DFT results

r²SCAN+U run on Ag3UBr2F6 [C2/m] finished: effective density of valence states at 300 K = 1.2e+20 per cm³, distance to the next valence band of its spin = 0.01 eV, distance to the valence top of the other spin = 0.00 eV
r2SCAN meta-GGA run on KNa2CuF6 [P2_1/c] finished: effective density of valence states at 300 K = 1.1e+21 per cm³, distance to the next valence band of its spin = 0.00 eV, distance to the valence top of the other spin = 0.62 eV
r²SCAN+rVV10 run on Rb2Np2ZrS6 [C2/m] finished: effective density of valence states at 300 K = 3.5e+19 per cm³, distance to the next valence band of its spin = 0.00 eV, distance to the valence top of the other spin = 2.06 eV
r2SCAN meta-GGA run on Yb2Ti2O7 [Fd-3m] finished: effective density of valence states at 300 K = 1.4e+20 per cm³, distance to the next valence band of its spin = 0.00 eV, distance to the valence top of the other spin = 0.22 eV